Computed values

amorphous 1:2:1 indium-gallium-zinc oxide, O vacancy holding one H (charge 0; as H on metal; the missing O was bonded to 2 In, 1 Ga and 1 Zn; nearest metals In at 1.7 Å, Zn at 1.9 Å, Ga at 2.5 Å, In at 2.7 Å and Zn at 3.9 Å) / HSE (remark: not checked against measurements; a learned potential made the glass) / energy of charge state q minus the mean energy of states q−1 and q+1 (q is never stable when positive): 1.01 eV
hydroxyl-covered monoclinic HfO2(-111) with OH densities of 2.3 nm⁻² (terminal) and 2.3 nm⁻² (bridging), O atom (bonded to Ru, and to Hf of the surface; one of 2 alike) of intact adsorbed RuO4, coverage 0.76 per nm² / r2SCAN ΔSCF on r2SCAN+rVV10 geometries (remark: not checked against measurements; less sure, as electrons probably drifted into a level that the hole pulls down) / O 1s XPS chemical shift referenced to the O atom bonded to Ru in the free RuO4 molecule: -3.71 eV / final-state component ΔE_final of the O 1s shift from O bonded to Ru in RuO4 gas: -2.06 eV
wurtzite GaN with Sc on 16.7% of the cation sites, with the dopants confined to every second basal plane, stress-free, Ga40Sc8N48 cell, single domain / r²SCAN (remark: not checked against measurements) / piezoelectric tensor element e33: 1.01 C/m² / piezoelectric tensor element e31: -0.42 C/m² / piezoelectric tensor element e15: -0.28 C/m² / e31,f: -0.76 C/m²
RP Ba3Hf2O7, (001) film at +2% biaxial strain, space group Cmcm, the ideal Ruddlesden-Popper cell's axes a ≤ b / LDA (remark: the same calculation in PBEsol on the r2SCAN+rVV10 structure missed its lab check; functionals give different space groups) / ion-clamped dielectric constant in the a direction: 4.50 / high-frequency dielectric constant along b: 4.50 / ε^∞_cc: 4.60
a-Al2O3 with an OH site density of 7.2 sites/nm², reaction O-H* + Ru(cymene)(chd) → O-Ru(chd)(cymene·H)* (Ru(cymene)(chd) = (1,3-cyclohexadiene)(p-cymene)ruthenium), 1.11 nm² cell, gas at 10 Pa / transition-state theory on HSE06-D3(BJ)//r2SCAN+rVV10 (remark: r2SCAN+rVV10 missed its lab check on sticking probabilities; a lower path may exist; an approximate top, which may be no true saddle; crowded by its periodic images; includes a surface proton's move; one patch of a glass that a learned potential made; the product can fall back, so it assumes a further step that takes 1 s; the slab has a lower form) / log10 of the site-normalized net reaction rate in s⁻¹ at 150 °C, with competing channels neglected: -18.6 / log10 of the site-normalized net reaction rate in s⁻¹ at 250 °C, with competing channels neglected: -17.2 / log10 of the site-normalized net reaction rate in s⁻¹ at 350 °C, with competing channels neglected: -16.9 / log10 of the site-normalized net reaction rate in s⁻¹ at 450 °C, with competing channels neglected: -16.8
clean ruthenium (0001) surface, reaction Ru(dmbd)(CO)3 → Ru(dmbd)(CO)3* (between the inhibitors; Ru(dmbd)(CO)3 = tricarbonyl(2,3-dimethylbutadiene)ruthenium) at a full inhibitor layer of (dimethylamino)trimethylsilane (bound by SiMe3(NMe2) → SiC5H14N* + ½ H2; 1.9 per nm²), 1.57 nm² cell, gas at 10 Pa / transition-state theory on rev-vdW-DF2//r2SCAN+rVV10 (remark: not checked against measurements; from a constrained structure, not a true saddle; the inhibitors move aside, over an unknown barrier; the top may be a constrained point on the way into the layer; with estimated vibrations) / log10 of the site-normalized net reaction rate in s⁻¹ at 150 °C, with competing channels neglected: -15.7 / log10 of the site-normalized net reaction rate in s⁻¹ at 250 °C, with competing channels neglected: -13.2 / log10 of the site-normalized net reaction rate in s⁻¹ at 350 °C, with competing channels neglected: -11.4
clean copper (111) surface, reaction Hf(NMe2)4 → C8H23HfN4* + H* (by C-H scission; Hf(NMe2)4 = tetrakis(dimethylamido)hafnium) at a full inhibitor layer of hexanethiol (bound by HexSH → C6H13S* + ½ H2; 6.1 per nm²), 1.48 nm² cell / r2SCAN+rVV10 (remark: not checked against measurements; a surface atom is drawn up, over an unknown barrier; an inhibitor lifts off the surface, over an unknown barrier; from a constrained structure, not a true saddle; includes a rearrangement of the surface) / energy of the transition state with respect to the separated reactants: 3.90 eV / activation energy Ea referenced to the adsorbed state: 4.38 eV
C dangling bond (backed by three Si) near the interface of nitrided SiO2 on 4H-SiC(11-20), 0.7 Å into the 4H-SiC from interface 2, total charge 0, reaction: C• + H2 → C-H + H / RPBE (remark: one path at one site in one model; the same calculation in HSE06 missed its lab check) / formation energy of the initial state from the neutral dangling bond and gas-phase H2: 0.24 eV / ΔETS vs. DB⁰ + H2(g): 0.87 eV / final-state energy relative to the isolated neutral dangling bond and gas-phase H2: 0.48 eV / total-energy change from separated reactants to separated products: 0.32 eV
cubic scandium trialuminide [Pm-3m, no. 221], vacancy-mediated Ag diffusion, on Al's site, paired with a vacancy of Al, rich limits set by the pure elements or spontaneous vacancies, ignoring other compounds / PBEsol on r2SCAN geometries (remark: the same calculation in r2SCAN missed its lab check; diffusion in real samples may be far faster) / Ea for diffusion, equilibrium cv, Al-rich: 2.74 eV / Ea for diffusion, equilibrium cv, Sc-rich: 2.11 eV
amorphous-phase InGaZnO4, O atom (bonded to 1 In, 1 Ga and 1 Zn; 3.98 Å from the defect) at an O vacancy holding one H (charge -1; as H on metal; the missing O was bonded to 2 In and 1 Zn; nearest metals In at 2.0 Å, In at 2.1 Å, Zn at 2.4 Å, Ga at 2.8 Å and Ga at 2.9 Å) / r²SCAN (remark: such values missed their lab check; a learned potential made the glass; metals trap two of the electrons, and in HSE06 such forms are almost never as stable as charge +1) / C_Q(¹⁷O): 4.34 MHz / quadrupolar asymmetry parameter ηQ: 0.08
polar orthorhombic (space group No. 29) HfO2 co-substituted with Al (12.5% of cation sites) and Si (6.25% of cation sites) plus compensating O-site vacancies (3.12% of O sites), stress-free, one quasi-random Hf26Al4Si2O62 cell, single domain, axis 1 the long one and 3 along the polarization as counted from fluorite / LDA (remark: not checked against measurements) / effective piezoelectric coefficient d33,f of a clamped film along c: -5.04 pm/V
the reaction CN* → C* + N* on Rh(111) precovered with 6.0 N per nm², 1.01 nm² cell / harmonic transition-state theory on rev-vdW-DF2 (remark: this method missed its lab check on clean surfaces' barriers; the layer has a lower arrangement that the search missed) / 200 °C forward rate constant, log10(k/s⁻¹): -11.6 / 300 °C forward rate constant, log10(k/s⁻¹): -7.5 / 400 °C forward rate constant, log10(k/s⁻¹): -4.6
cubic zirconium nitride [Fm-3m, no. 225], vacancy-mediated Ru diffusion, on N's site, paired with a vacancy of N / PBEsol on r2SCAN geometries (remark: not checked against measurements) / solute–vacancy binding energy (positive = attractive): 0.03 eV
vitreous Al3O3N, reaction Al-O + H2O → Al-OH + H-O of one molecule with one Al-O bond, at one 1.85 Å bond picked for a low transition state, with the attacked Al bonded to 4 O and 1 N, and the leaving O to 3 Al at angles of 132° and 139° to the bond, with the molecule beside it, before it reacts / r2SCAN+rVV10 (remark: a learned potential made the glass; other bonds change too) / Bader charge on Al at the site of attack: 2.49 e / Bader charge on the leaving O atom: -1.65 e / Bader charge of the oxygen from the molecule: -1.36 e / atoms-in-molecules (AIM) net charge of the transferred hydrogen: 0.66 e
cubic niobium [Im-3m, no. 229], substitutional Hf / r2SCAN + defect scattering theory / residual resistivity increase per at.% of defects, dilute limit: 1.01 μΩ cm per at.%
free-standing (001) slab of monoclinic (P21/c) Hf0.5Zr0.5O2 with 6 cation layers, Hf and Zr in alternate planes, with 2 H2O taken up on each face per 27 Å² cell / r2SCAN+rVV10 (remark: not checked against measurements; sensitive to the arrangement of H; the k-mesh can miss a band edge) / ionization energy of the surface with the higher vacuum level: 6.52 eV / IE (lower-E_vac face): 6.27 eV / depth of the conduction band minimum below the higher of the two surface vacuum levels: 2.15 eV / electron affinity of the surface with the lower vacuum level: 1.90 eV / calculated bandgap energy (counting any surface states): 4.36 eV
dissociation of adsorbed SiClI into SiCl* and I* on Si-terminated Mo3Si(110) / optB88-vdW//rev-vdW-DF2 (remark: the same calculation in rev-vdW-DF2 missed its lab check) / reaction barrier measured from the adsorbed reactant: 0.16 eV
the gas-phase reaction B(nPr)3 → BH(nPr)2 + propene / ωB97M(2)//PBE0-D3(BJ) (remark: not checked against measurements) / reaction enthalpy at 298 K: 123.6 kJ/mol
EtSH adsorbed on chlorinated rutile TiO2(110), with 2.6 terminal Cl and 2.6 bridging Cl per nm², coverage 0.87 per nm², intact / rev-vdW-DF2//r2SCAN+rVV10 (remark: not checked against measurements; depends on the slab's thickness) / adsorption energy, negative when adsorption is favourable: -1.15 eV
hexagonal titanium [P63/mmc, no. 194], slip by 1/3[-12-10] on the (10-10) plane, under 2% tensile biaxial strain in the plane / r²SCAN (remark: not checked against measurements; this method probably overstates the magnetism) / unstable SFE with out-of-plane relaxation only: 376 mJ/m² / normalized displacement at the GSFE curve maximum, with atoms relaxed only normal to the fault plane: 0.42 / theoretical shear strength from the maximum slope of the γ-surface slip path, with relaxation only perpendicular to the slip plane: 4.81 GPa
amorphous-phase Ga2O3, Ga atom (bonded to 5 O; 2.85 Å from the defect) at interstitial H (charge -1; as H on metal; nearest metals Ga at 1.6 Å, Ga at 2.8 Å, Ga at 2.9 Å, Ga at 3.0 Å and Ga at 3.2 Å) / r²SCAN (remark: not checked against measurements; a learned potential made the glass; usually not the lowest form at this charge; without the cell's charged background, about 0.2 eV higher per unit of positive charge; with the core hole its sign may differ) / Ga 1s XPS binding energy shift (initial-state approximation) referenced to the mean of all Ga sites in the defect-free film: 0.67 eV / Ga 1s binding energy shift in the initial-state approximation, relative to the same atom without the defect: -0.25 eV
hydroxylated m-ZrO2(-111) slab carrying 4.5 bridging OH per nm², reaction O-H* + hexyne → O-(hexyne·H)* (hexyne = 3-hexyne), 1.33 nm² cell / r2SCAN+rVV10 / Bader atomic charge of the O atom taking part in the reaction, at the transition state: -1.26 e / Bader atomic charge of the C atom taking part in the reaction, at the transition state: -0.33 e
clean TiN (100) facet, reaction Ru(EtCp)2 → C14H17Ru* + H* (by C-H scission, on the surface's metal atoms; Ru(EtCp)2 = bis(ethylcyclopentadienyl)ruthenium) at a full inhibitor layer of butylamine (bound by BuNH2 → C4H10N* + ½ H2; 5.6 per nm²), 1.78 nm² cell, gas at 10 Pa / transition-state theory on rev-vdW-DF2//r2SCAN+rVV10 (remark: not checked against measurements; a higher saddle may lie on the way; assumes that the H is carried off; from a constrained structure, not a true saddle; its electronic state is in doubt; other bonds change too; with estimated vibrations) / log10 of the site-normalized net reaction rate in s⁻¹ at 150 °C, with competing channels neglected: -29.9 / log10 of the site-normalized net reaction rate in s⁻¹ at 250 °C, with competing channels neglected: -24.4 / log10 of the site-normalized net reaction rate in s⁻¹ at 350 °C, with competing channels neglected: -20.6
the reactant complex of the gas-phase oxidative addition MoCl4 + N2H4 → Mo(NH2)2Cl4, triplet / ωB97X-D3(BJ) / ΔS(298 K, 1 bar) relative to separated reactants: -157.4 J/(mol K) / q_Hirshfeld (first reactant fragment): -0.21 e / summed atomic spin populations Σρ_spin of the reactant 1 fragment: 1.97